DFT results

Compound & Space group & Theory & Result \\
\hline
Bi$_2$TeS$_2$ & R$\bar{3}$m & r2SCAN+rVV10 & G 19 GPa; Young's modulus (Y) 48 GPa \\
BiCo$_2$O$_6$ & P$\bar{3}$1m & r2SCAN & formation energy from the elements -1.10 eV per atom \\